Computed values

Formula, Symmetry, Functional, Width of the hyperbolic frequency range [eV], Interband ε2 averaged over 800–2500 nm
Mg4Ga5Sn, P4/mmm, r²SCAN, 0.00, 62
Al2PdLa2, "C2/m, #12", r²SCAN, 0.00, 43
Zn4IrY5, "P4/mmm, #123", r²SCAN, 0.00, 18
Mo5V, "Cmmm, #65", r²SCAN, 0.00, 29